Calculated properties

A neutral Cu vacancy in Cu2CdSnO4 (P312) (24-atom cell) was studied in GGA-PBE (remark: doubtful), where its density of states within about 0.4 eV of the Fermi energy equals 0.306 states/eV per atom.
Pt2Ni6GeSi3 (Pm) was studied in r²SCAN (remark: doubtful: the average over energy may be far from the value at the Fermi level itself, and can even change the other way), where its density of states within about 0.4 eV of the Fermi energy equals 0.360 states/eV per atom.